First-principles data

Within r2SCAN+SOC, Pd substituting for Nb in A15 Nb3Si (space group Pm-3n) (1 in 24) is found to have a density of states N(E) averaged over approximately E_F ± 0.4 eV of 0.833 states/eV per atom.
Within r2SCAN+rVV10, the (1 0 0) Ta6CrRu surface (space group I4/mmm, No. 139) (11.2 Å slab) is found to have a surface energy σ of 3.20 J/m2.
Within DFT (r2SCAN), NaH3Co2Mo2O10 (space group C2/m) is found to have an a of 9.242 Å, a length of lattice vector b of 6.320 Å and a unit-cell edge length c of 7.610 Å.
The (010) surface of Cs2BaI4 (space group C2/m) (10.2 Å film) was studied in SG4 (remark: doubtful: it includes the strain energy of another functional's geometry), where its surface energy σ equals 0.15 J/m2.